Simulation summary

DFT-PBE predicts that CaMgCuS₃ (P-62m) has a relative energy vs. P-6 ordering of 6.927 meV/atom.